First-principles data

1. the reaction Ru(hfac)2(CO)2* → Ru(hfac)(CO)2* + hfac* on Ru(0001) precovered with 3.8 CO per nm², 1.59 nm² cell, hfac: hexafluoroacetylacetonate: harmonic transition-state theory on RPBE//rev-vdW-DF2 (remark: a lower path may have been missed; DFT didn't follow the whole path; an earlier saddle may be higher; may be too fast, as any rise to the separated fragments isn't counted; the reactant is unbound in this method, so this means little) log10 of the forward rate constant in s⁻¹ (200 °C) 7.7, log10 of the forward rate constant in s⁻¹ (300 °C) 8.9, log10 of the forward rate constant in s⁻¹ (400 °C) 9.7
2. reaction Ru(chd)(CO)* → Ru(chd)* + CO* on Al/Ru-terminated RuAl(110), chd: 1,3-cyclohexadiene: harmonic transition-state theory on RPBE//rev-vdW-DF2 log10 of the forward rate constant in s⁻¹ (200 °C) 10.9, log10 of the forward rate constant in s⁻¹ (300 °C) 11.4, log10 of the forward rate constant in s⁻¹ (400 °C) 11.7, log10 of the backward rate constant in s⁻¹ (300 °C, per site at unit coverages) 6.5
3. NH2NH* dissociation to NHNH* + H* at the (100) surface of rhodium: harmonic transition-state theory on r2SCAN+rVV10//rev-vdW-DF2 (remark: the same calculation in rev-vdW-DF2 missed its lab check on barriers) log10 of the forward rate constant in s⁻¹ (200 °C) 8.0, log10 of the forward rate constant in s⁻¹ (300 °C) 8.9, log10 of the forward rate constant in s⁻¹ (400 °C) 9.5, log10 of the backward rate constant in s⁻¹ (300 °C, per site at unit coverages) 0.2
4. reaction HfCp2NCl* → HfCp2Cl* + N* on Hf/N-terminated HfN(100): harmonic transition-state theory on optB88-vdW//rev-vdW-DF2 (remark: the same calculation in rev-vdW-DF2 missed its lab check on barriers; only an estimate, as no saddle converged) log10 of the forward rate constant in s⁻¹ (200 °C) -15.7, log10 of the forward rate constant in s⁻¹ (300 °C) -11.0, log10 of the forward rate constant in s⁻¹ (400 °C) -7.7, log10 of the backward rate constant in s⁻¹ (300 °C, per site at unit coverages) 4.4
5. the reaction Ta(NH3)Cp(CO)4* → TaCp(CO)4* + NH3* on N-terminated ε-TaN(10-11): harmonic transition-state theory on optB88-vdW//rev-vdW-DF2 (remark: the same calculation in rev-vdW-DF2 missed its lab check on barriers) log10 of the forward rate constant in s⁻¹ (200 °C) 6.0, log10 of the forward rate constant in s⁻¹ (300 °C) 7.4, log10 of the forward rate constant in s⁻¹ (400 °C) 8.3, log10 of the backward rate constant in s⁻¹ (300 °C, per site at unit coverages) -3.5
6. H atom transfer from adsorbed CH2C(O)CHCCH to the Al-terminated NiAl(100) surface, leaving CH2C(O)CHCC*: harmonic transition-state theory on RPBE//rev-vdW-DF2 log10 of the forward rate constant in s⁻¹ (200 °C) -0.1, log10 of the forward rate constant in s⁻¹ (300 °C) 2.3, log10 of the forward rate constant in s⁻¹ (400 °C) 3.9, log10 of the backward rate constant in s⁻¹ (300 °C, per site at unit coverages) 5.5
7. reaction AlCpI2* → AlCpI* + I* on Al-terminated Ni2Al3(10-11): harmonic transition-state theory on rev-vdW-DF2 (remark: this method missed its lab check on barriers; an adsorbate's ring lies on the surface, and has nearly left its metal) log10 of the forward rate constant in s⁻¹ (200 °C) 11.9, log10 of the forward rate constant in s⁻¹ (300 °C) 12.1, log10 of the forward rate constant in s⁻¹ (400 °C) 12.3
8. adsorbed AlCl3I → adsorbed AlCl3 + adsorbed I on θ-CuAl2(101) with Al/Cu termination: harmonic transition-state theory on optB88-vdW//rev-vdW-DF2 (remark: the same calculation in rev-vdW-DF2 missed its lab check on barriers) log10 of the forward rate constant in s⁻¹ (200 °C) 12.2, log10 of the forward rate constant in s⁻¹ (300 °C) 12.2, log10 of the forward rate constant in s⁻¹ (400 °C) 12.3, log10 of the backward rate constant in s⁻¹ (300 °C, per site at unit coverages) 6.3
9. (CH3)3CN* release from Mo((CH3)3CN)2(N(CH3)2)2* to form Mo((CH3)3CN)(N(CH3)2)2* on Mo(110) bearing a coadsorbed B layer of 24.0 atoms per nm², surface cell area 1.75 nm²: harmonic transition-state theory on r2SCAN+rVV10//rev-vdW-DF2 (remark: the same calculation in rev-vdW-DF2 missed its lab check on clean surfaces' barriers; the saddle has no imaginary mode on a rigid slab; the surface itself rearranges; the search may have missed a lower arrangement of the layer; DFT didn't follow the whole path; may be too fast, as any rise to the separated fragments isn't counted) log10 of the forward rate constant in s⁻¹ (200 °C) -0.2, log10 of the forward rate constant in s⁻¹ (300 °C) 2.3, log10 of the forward rate constant in s⁻¹ (400 °C) 4.0, log10 of the reaction probability per collision from the gas (300 °C) 0.0
10. the reaction AlH2(acac)* → AlH(acac)* + H* on Pt(111), acac: acetylacetonate: harmonic transition-state theory on r2SCAN+rVV10//rev-vdW-DF2 (remark: the same calculation in rev-vdW-DF2 missed its lab check on barriers; the saddle is mainly another motion than the bond's breaking) log10 of the forward rate constant in s⁻¹ (200 °C) 12.1, log10 of the forward rate constant in s⁻¹ (300 °C) 12.2, log10 of the forward rate constant in s⁻¹ (400 °C) 12.2, log10 of the reaction probability per collision from the gas (300 °C) -1.1
11. reaction Co(acac)2* → Co(acac)* + acac* on Co/Si-terminated CoSi2(110), acac: acetylacetonate: harmonic transition-state theory on RPBE//rev-vdW-DF2 log10 of the forward rate constant in s⁻¹ (200 °C) 11.1, log10 of the forward rate constant in s⁻¹ (300 °C) 11.5, log10 of the forward rate constant in s⁻¹ (400 °C) 11.8, log10 of the backward rate constant in s⁻¹ (300 °C, per site at unit coverages) -1.8, log10 of the reaction probability per collision from the gas (300 °C) -8.0
12. the reaction Zr(CH3)* → Zr(CH2)* + H* on Al-terminated D023-ZrAl3(110): harmonic transition-state theory on rev-vdW-DF2 (remark: this method missed its lab check on barriers; the barrier may be too low, as DFT didn't follow the whole path) log10 of the forward rate constant in s⁻¹ (200 °C) 3.3, log10 of the forward rate constant in s⁻¹ (300 °C) 4.6, log10 of the forward rate constant in s⁻¹ (400 °C) 5.5, log10 of the backward rate constant in s⁻¹ (300 °C, per site at unit coverages) 7.2
13. reaction IrCp(CO)2* + H* → Ir(CO)2* + CpH* on Ir(211) precovered with 5.5 H per nm², surface cell area 1.82 nm²: harmonic transition-state theory on RPBE//rev-vdW-DF2 (remark: an adsorbate's ring lies on the surface, and has nearly left its metal; the barrier may be too low, as DFT didn't follow the whole path; only an estimate, as no saddle converged; may be too fast, as any rise to the separated fragments isn't counted) log10 of the forward rate constant in s⁻¹ (200 °C, per site at unit coverages) 2.7, log10 of the forward rate constant in s⁻¹ (300 °C, per site at unit coverages) 4.6, log10 of the forward rate constant in s⁻¹ (400 °C, per site at unit coverages) 6.0
14. SiH4(ads) → SiH3(ads) + H(ads) on Si-terminated NbSi2(10-12), CH3-precovered at 7.8 nm⁻², surface cell area 1.53 nm²: harmonic transition-state theory on rev-vdW-DF2 (remark: this method missed its lab check on clean surfaces' barriers; the surface itself rearranges; the layer rearranges into a higher form than its reference, and a lower one may exist; may include a further rebuilding of the surface) log10 of the forward rate constant in s⁻¹ (200 °C) 12.8, log10 of the forward rate constant in s⁻¹ (300 °C) 12.9, log10 of the forward rate constant in s⁻¹ (400 °C) 12.9, log10 of the backward rate constant in s⁻¹ (300 °C, per site at unit coverages) 7.9
15. reaction Al(iPr-amd)Cl2* → Al(iPr-amd)Cl* + Cl* on Al/Cu-terminated η2-CuAl(001) (axes b < c < a), iPr-amd: N,N'-diisopropylacetamidinate: harmonic transition-state theory on optB88-vdW//rev-vdW-DF2 (remark: the same calculation in rev-vdW-DF2 missed its lab check on barriers) log10 of the forward rate constant in s⁻¹ (200 °C) 12.5, log10 of the forward rate constant in s⁻¹ (300 °C) 12.5, log10 of the forward rate constant in s⁻¹ (400 °C) 12.5, log10 of the backward rate constant in s⁻¹ (300 °C, per site at unit coverages) 8.1, log10 of the reaction probability per collision from the gas (300 °C) 0.0
16. reaction SiH3N(C(CH3)(NCH3))(CH3)* → Me-amd* + SiH3* on Ni/Si-terminated NiSi(010) (axes b < a < c), Me-amd: N,N'-dimethylacetamidinate: harmonic transition-state theory on optB88-vdW//rev-vdW-DF2 (remark: the same calculation in rev-vdW-DF2 missed its lab check on barriers; it probably has a faster way to split) log10 of the forward rate constant in s⁻¹ (200 °C) 8.4, log10 of the forward rate constant in s⁻¹ (300 °C) 9.1, log10 of the forward rate constant in s⁻¹ (400 °C) 9.7, log10 of the reaction probability per collision from the gas (300 °C) 0.0
17. the reaction SiH2I2* → SiHI2* + H* on Si-terminated NiSi2(111) precovered with 5.2 CH2CHCH2 per nm², 1.15 nm² cell: harmonic transition-state theory on optB88-vdW//rev-vdW-DF2 (remark: the same calculation in rev-vdW-DF2 missed its lab check on clean surfaces' barriers; the surface itself rearranges; the layer has a lower arrangement that the search missed; the search may have missed a lower arrangement of the layer; the barrier may be too low, as DFT didn't follow the whole path) log10 of the forward rate constant in s⁻¹ (200 °C) -0.2, log10 of the forward rate constant in s⁻¹ (300 °C) 2.1, log10 of the forward rate constant in s⁻¹ (400 °C) 3.7
18. reaction Al(CH3)2Cl* → Al(CH3)2* + Cl* on Al-terminated γ-TiAl(110) precovered with 6.6 I per nm², surface cell area 1.37 nm²: harmonic transition-state theory on optB88-vdW//rev-vdW-DF2 (remark: the same calculation in rev-vdW-DF2 missed its lab check on clean surfaces' barriers; the surface itself rearranges; the layer rearranges into a higher form than its reference, and a lower one may exist; an adsorbed state may be short-lived; may include a further rebuilding of the surface; may be too fast, as any rise to the separated fragments isn't counted) log10 of the forward rate constant in s⁻¹ (200 °C) 4.6, log10 of the forward rate constant in s⁻¹ (300 °C) 5.9, log10 of the forward rate constant in s⁻¹ (400 °C) 6.8
19. splitting of surface-bound MoCl4 into surface-bound MoCl3 and one chlorine adatom on the molybdenum/silicon-terminated (110) face of tetragonal MoSi2: harmonic transition-state theory on RPBE//rev-vdW-DF2 log10 of the forward rate constant in s⁻¹ (200 °C) 7.2, log10 of the forward rate constant in s⁻¹ (300 °C) 8.3, log10 of the forward rate constant in s⁻¹ (400 °C) 9.0, log10 of the backward rate constant in s⁻¹ (300 °C, per site at unit coverages) 8.9, log10 of the reaction probability per collision from the gas (300 °C) 0.0
20. reaction NiCl2* → NiCl* + Cl* on Ni-terminated δ-Ni2Si(100) (axes b < a < c) precovered with 13.4 Si per nm², surface cell area 1.05 nm²: harmonic transition-state theory on optB88-vdW//rev-vdW-DF2 (remark: the same calculation in rev-vdW-DF2 missed its lab check on clean surfaces' barriers; the surface itself rearranges; it may split as it lands; the saddle is mainly another motion than the bond's breaking) log10 of the forward rate constant in s⁻¹ (200 °C) 10.8, log10 of the forward rate constant in s⁻¹ (300 °C) 11.1, log10 of the forward rate constant in s⁻¹ (400 °C) 11.3
21. reaction CH4* → CH3* + H* on Al/Co-terminated CoAl(110) precovered with 7.7 CH3 per nm², surface cell area 0.91 nm²: harmonic transition-state theory on optB88-vdW//rev-vdW-DF2 (remark: the same calculation in rev-vdW-DF2 missed its lab check on clean surfaces' barriers; the barrier may be too high, as the path starts above the reactants' lowest state; the program warned about an electronic state) log10 of the forward rate constant in s⁻¹ (200 °C) -4.9, log10 of the forward rate constant in s⁻¹ (300 °C) -2.4, log10 of the forward rate constant in s⁻¹ (400 °C) -0.6, log10 of the reaction probability per collision from the gas (300 °C, if the layer doesn't block it) -13.3
22. reaction Sc(Me-amd)Cp2* + H* → Sc(Me-amd)(Cp)* + CpH* on Al/Sc-terminated Al3Sc(111) precovered with 6.9 H per nm², 2.03 nm² cell, Me-amd: N,N'-dimethylacetamidinate: harmonic transition-state theory on rev-vdW-DF2 (remark: this method missed its lab check on clean surfaces' barriers; the layer rearranges into a higher form than its reference, and a lower one may exist; the search may have missed a lower arrangement of the layer; the barrier may be too low, as DFT didn't follow the whole path; DFT didn't follow the whole path; the saddle is mainly another motion than the bond's breaking; may be too fast, as any rise to the separated fragments isn't counted) log10 of the forward rate constant in s⁻¹ (200 °C, per site at unit coverages) -4.2, log10 of the forward rate constant in s⁻¹ (300 °C, per site at unit coverages) -1.2, log10 of the forward rate constant in s⁻¹ (400 °C, per site at unit coverages) 0.9
23. reaction Mo((CH3)3CN)(N(CH3)2)2* → Mo((CH3)3CN)(N(CH3)2)* + N(CH3)2* on Si-terminated Mo5Si3(110): harmonic transition-state theory on optB88-vdW//rev-vdW-DF2 (remark: the same calculation in rev-vdW-DF2 missed its lab check on barriers; the barrier may be too low, as DFT didn't follow the whole path) log10 of the forward rate constant in s⁻¹ (200 °C) 12.6, log10 of the forward rate constant in s⁻¹ (300 °C) 12.6, log10 of the forward rate constant in s⁻¹ (400 °C) 12.7